| compound | system | method | remark | E_mix (reference: InSbSe2Te and InSbS2Te sheets of the same type) [meV atom⁻¹] |
|---|---|---|---|---|
| In3Sb3Se4S2Te3 | atomically thin sheet | PET-MAD-S 1.6 (machine-learned potential) | doubtful: the cell and its end members may not have kept one structure | 0.168 |
| InSbSeSTe | atomically thin sheet | PBEsol | doubtful: the cell and its end members may not have kept one structure | 3.492 |